Calculated properties

Cu5NiRh2 [C2/m, no. 12] | v2-sregTM | density of states within about 0.2 eV of the Fermi level: 0.745 states/eV per atom | spin polarisation near the Fermi level: -21.70 % | largest spin moment on one atom: 0.386 μB
Ni5PdPt4 [P4/mmm, no. 123] | PBEsol | density of states within about 0.2 eV of the Fermi level: 1.543 states/eV per atom | spin polarisation near the Fermi level: -50.58 % | largest spin moment on one atom: 0.736 μB | magnetocrystalline anisotropy (positive for an easy axis): 0.569 meV/atom | magnetocrystalline anisotropy per volume (positive for an easy axis): 7.136 MJ/m³ | orbital moment of the most magnetic element: 0.029 μB